{"formula": "near-interface oxygen vacancy in the Al₂O₃/In-terminated InP(001) stack", "case": "0.1 Å into the amorphous Al2O3 from interface 1, the upper cation-terminated (001) face of InP against Al2O3, total charge 0, reaction: the O vacancy + H2 → 2 H on its cations", "xc": "HISS", "remark": "one path at one site in one model; the products have a lower arrangement; not checked against measurements", "activation energy for the reverse reaction, E_a,r [eV]": 1.27, "energy change of the reaction (products minus reactants) [eV]": -0.24}
{"formula": "Si0.5Ge0.5(100)-(2×1), with one Cl on each dimer atom", "case": "etch step (*Si)SiCl3 + *Ge-Cl → *Si-*Ge + SiCl4(g), where the two that stay were already bonded before the step (SiCl4 leaving, with a neighbour's Cl; once the site has reacted with 2 Cl2), at the Si that starts bonded to Cl at 2.05, Cl at 2.05, Cl at 2.06 and Si at 2.46 Å, whose 2.46 Å bond breaks, 1.22 nm² cell", "xc": "RPBE//r2SCAN+rVV10", "remark": "r2SCAN+rVV10 missed its lab check on barriers; includes the strain of a crowded layer; may include the relief of strain in an etched pit; one random arrangement of the alloy", "reverse barrier from the adsorbed products [eV]": 1.95}
{"formula": "ordinary Si-Si bond near the interface between SiO₂ and Si(001) (model 2)", "case": "1.9 Å into the Si from interface 1, total charge 0, reaction: Si-Si + HF → Si-F + H-Si", "xc": "r2SCAN+rVV10", "remark": "one path at one site in one model; an end point may not be fully relaxed; not checked against measurements", "activation energy for the reverse reaction, E_a,r [eV]": 2.35}
{"formula": "LaF3(0001)", "case": "ligand transfer F* + B(OCH3)3 → OCH3* + BF(OCH3)2, which hands OCH3 to a top La atom (originally bonded to 9 F), 1.33 nm² cell", "xc": "ωB97M-V//r2SCAN+rVV10", "remark": "r2SCAN+rVV10 missed its lab check on barriers; a higher saddle may lie on the way; a lower path may exist; the saddle covers only a later part of the step; the saddle covers only part of the step", "reverse barrier from the adsorbed products [eV]": 0.74}
{"formula": "Si(100)-(2×1), with one H on each dimer atom", "case": "reaction Si-H* + SiH3Me → Si-SiH2Me* + H2 (ligand exchange on a hydrogen-ended surface), 1.18 nm² cell", "xc": "HSE06-D3(BJ)//r2SCAN+rVV10", "remark": "not checked against measurements; a lower path may exist; a state may be no true minimum", "reverse barrier from the adsorbed products [eV]": 2.44}
{"formula": "bare siloxane-terminated α-quartz SiO₂(0001)", "case": "reaction ZrCp(NMe2)3 → Zr(C5H5)(NMe2)2* + NMe2* (dissociative adsorption), 1.44 nm² cell", "xc": "HSE06-D3(BJ)//r2SCAN+rVV10", "remark": "r2SCAN+rVV10 missed its lab check on barriers; another bond may react more easily; may be largely strain; the saddle may be that of another motion", "reverse reaction barrier, measured from an intermediate [eV]": 0.05}
{"formula": "Cl-covered monoclinic HfO₂(1̄11), 9.2 Cl atoms/nm²", "case": "ligand transfer Cl* + Ga(CH3)3 → CH3* + GaCl(CH3)2, which hands CH3 to a top Hf atom (originally bonded to 4 O and 3 Cl), 1.31 nm² cell", "xc": "ωB97M-V//r2SCAN+rVV10", "remark": "r2SCAN+rVV10 missed its lab check on barriers; a far lower form of the product probably exists; a lower path may exist; includes the strain of a crowded layer; the saddle may be that of another motion", "reverse barrier from the adsorbed products [eV]": 1.18}
{"formula": "GaN(0001) with 0.75 ML Cl (relative to top-layer Ga)", "case": "etch step *GaCl2 + *N + HF(g) + H2O(g) → *GaCl2-F + *N-H + H2O(g), where F is shared with Ga (HF splitting its H-F bond over GaCl2 and N, with H2O as the proton's relay), 1.05 nm² cell", "xc": "ωB97M-V//r2SCAN+rVV10", "remark": "not checked against measurements; a higher saddle may lie on the way; other bonds change too; the polar slab has an unscreened field; the product isn't quite the equation's; the saddle covers only a later part of the step; the saddle covers only part of the step", "reverse barrier from the adsorbed products [eV]": 1.43}
{"formula": "H-terminated Ge(001)-(2×1) except at the reaction site", "case": "reaction Br* + H* → HBr(g) (recombinative desorption) at facing atoms of two dimer rows (Ge-Br and Ge-H), 2.56 nm² cell", "xc": "rev-vdW-DF2//r2SCAN+rVV10", "remark": "r2SCAN+rVV10 missed its lab check on barriers; a spin crossing wasn't calculated; its electronic state is in doubt", "reverse barrier from the adsorbed products [eV]": 0.00, "ΔE‡_overall, largest rise from any state to a subsequent one, desorption step included [eV]": 2.38}
{"formula": "bare β-Ga2O3(010)", "case": "reaction H2 → H* + H* (dissociative adsorption), 1.37 nm² cell", "xc": "r2SCAN+rVV10", "remark": "this method missed its lab check on barriers; a product with both H on O may be much lower", "backward reaction barrier [eV]": 0.85}
{"formula": "rutile GeO₂(110) covered by 5.6 terminal F and 5.6 bridging F atoms per nm²", "case": "etch step *GeF2 + *O + HF(g) + HF(g) → *GeF2-F + *O-H + HF(g) (HF splitting its H-F bond over GeF2 and O, with a second HF as the proton's relay), at a site with one Ge that starts bonded to O at 1.84, O at 1.84, O at 1.86, O at 1.86, F at 1.92 and F at 1.92 Å, 1.07 nm² cell", "xc": "HSE06-D3(BJ)//r2SCAN+rVV10", "remark": "not checked against measurements; other bonds change too; sensitive to the slab's thickness; the product isn't quite the equation's", "reverse barrier from the adsorbed products [eV]": 0.21}
{"formula": "an O vacancy near the interface of HfO2/SiO2 on Si(110)", "case": "4.8 Å into the amorphous HfO2 from interface 2, the first interface of SiO2 with HfO2, total charge +1, reaction: H in the O vacancy → the vacancy + H on a nearby anion", "xc": "r²SCAN", "remark": "one path at one site in one model; the products have a lower arrangement; not checked against measurements", "activation energy for the reverse reaction, E_a,r [eV]": 0.16, "energy change of the reaction (products minus reactants) [eV]": 2.69}